Q: What does DFT (r2SCAN) give for CuGeSiO5 (#44)?
A: The magnetic moment is 0.00 μB/atom.

Q: What does DFT (r2SCAN) give for Re2CoN (#187)?
A: The magnetic moment is 0.00 μB/atom.

Task: estimate the DFT (r2SCAN) result for Li2Pd2Sn (#164).
Answer: magnetic moment 0.00 μB/atom

Q: What does DFT (r2SCAN) give for BiSeI (#156)?
A: The magnetic moment is 0.00 μB/atom.

Task: estimate the r2SCAN+U result for MnO2 (P2/m).
Answer: magnetic moment 0.50 μB/atom

Q: What does DFT (r2SCAN) give for LiPtCrO4 (Imma)?
A: The magnetic moment is 0.00 μB/atom.

Task: estimate the DFT (r2SCAN) result for KBaBi4 (#216).
Answer: magnetic moment 0.00 μB/atom

Q: What does DFT (r2SCAN) give for Gd2OsIn8 (#123)?
A: The magnetic moment is 0.00 μB/atom.